compound	method	remark	result
adsorbed SiHCl3 on Ni/Si-terminated NiSi(111)	detailed balance with unit sticking on rev-vdW-DF2	this method missed its lab check on binding energies	log10 of the desorption rate constant in s⁻¹ (200 °C) 12.2; log10 of the desorption rate constant in s⁻¹ (300 °C) 12.7; log10 of the desorption rate constant in s⁻¹ (400 °C) 13.1
elementary step Ta(NH3)I4(ad) → TaI4(ad) + NH3(ad) on ε-TaN(10-11) terminated by N atoms	optB88-vdW//rev-vdW-DF2	the same calculation in rev-vdW-DF2 missed its lab check	activation barrier from the adsorbed reactant 0.52 eV